α-cristobalite SiO2(101) with 4.9 single silanols per nm², band of the skeletal bend at Ru bonded to six C and O (mixed with the skeletal bend at C bonded to O and Ru; skeletal bend at CH bonded to two C and Ru; one mode per cell) at the reacting site after the step Ru(chd)(CO)3 → Ru(chd)(CO)2* + CO (chd = 1,3-cyclohexadiene), 1.6 nm² cell by rev-vdW-DF2 (remark: such values missed their lab check in r2SCAN+rVV10; the product may have lower forms) → harmonic vibrational wavenumber ν̃ 582 1/cm